Calculated properties

- TlAgHgSe3 [Cm, monoclinic]: HSE06 hybrid DFT calculated band gap E_g 0.00 eV
- Li3Al [Fm-3m]: DFT (PBE) formation energy per atom -0.09 eV/atom
- calcium peroxide (CaO2) [Cmce, orthorhombic]: r2SCAN meta-GGA shear modulus G 47 GPa, Young's modulus of elasticity 122 GPa
- CuCo(TeO3)2 [P21/c, monoclinic]: HSE06 hybrid DFT calculated minimum vertical gap between the valence and conduction bands 2.98 eV
- Zr2TcH6 [I4/mmm, tetragonal]: DFT (PBEsol) formation energy per atom -0.46 eV/atom
- zinc(II) oxide (ZnO) [F-43m, cubic]: r²SCAN+rVV10 shear modulus G 39 GPa, Young's modulus of elasticity 108 GPa [observed: ZnO (P63mc): Young's modulus = 129 GPa (approximate, value used for microwire); ZnO (zincite, P63mc): shear modulus = 44.2 GPa (polycrystal, 298 K, 99% dense, ultrasonic interferometry)]
- KTlO2 [I4/mcm]: r²SCAN+rVV10 magnetization M 0.00 μ_B/atom
- BaB2O3F2 [P21]: r2SCAN meta-GGA atomic volume 10.9 Å³ per atom